Relaxed structures from a DFT study of cleavage through a sheet of Mn on Cu sites in the (100) plane of Cu (Fm-3m); 3.92 Mn per nm² or 1 per 4 primitive cells of the plane, neutral cell, cut between atomic planes 1.79 Å apart

They can include metastable forms, forms that only their symmetry keeps from distorting, and reference structures, such as a clean host or a free molecule. Many lattices were held, and may come from another functional. Learned potentials proposed many of the starting structures, and made any amorphous part.

A slab (31 Cu and 1 Mn atoms, net moment 4.6 μB), relaxed in r2SCAN with the first 8 atoms held:
32
Lattice="5.0534 0 0 0 5.0534 0 0 0 25" pbc="T T F"
Cu 0 0 11.61
Cu 2.526 0 11.61
Cu 0 2.527 11.61
Cu 2.526 2.527 11.61
Cu 1.263 1.263 13.397
Cu 3.79 1.263 13.397
Cu 1.263 3.79 13.397
Cu 3.79 3.79 13.397
Cu 1.263 1.264 6.29
Cu 3.789 1.264 6.29
Cu 1.263 3.79 6.29
Cu 3.789 3.79 6.29
Cu 0 0 8.021
Cu 2.526 0 8.021
Cu 0 2.527 8.021
Cu 2.526 2.527 8.023
Cu 1.263 1.263 9.819
Cu 3.79 1.263 9.819
Cu 1.263 3.79 9.819
Cu 3.79 3.79 9.819
Cu 0 0 15.191
Cu 2.526 0 15.185
Cu 0 2.527 15.185
Cu 2.526 2.527 15.181
Cu 1.26 1.26 16.979
Cu 3.793 1.26 16.979
Cu 1.26 3.794 16.979
Cu 3.793 3.794 16.979
Cu 2.526 0 18.692
Cu 0 2.527 18.692
Cu 2.526 2.527 18.742
Mn 0 0 18.984

A periodic cell of the crystal with a sheet of the guest (Cu31Mn, net moment 4 μB), relaxed in r2SCAN with its height free:
{"group": "P4/mmm", "cell": {"a": 5.053, "c": 14.423}, "sites": [["Cu", "1a", 0, 0, 0], ["Cu", "1c", 0.5, 0.5, 0], ["Cu", "1d", 0.5, 0.5, 0.5], ["Cu", "2e", 0, 0.5, 0.5], ["Cu", "2f", 0, 0.5, 0], ["Cu", "2g", 0, 0, 0.2489], ["Cu", "2h", 0.5, 0.5, 0.2467], ["Cu", "4i", 0, 0.5, 0.2481], ["Cu", "8r", 0.2496, 0.2496, 0.124], ["Cu", "8r", 0.2522, 0.2522, 0.3724], ["Mn", "1b", 0, 0, 0.5]]}
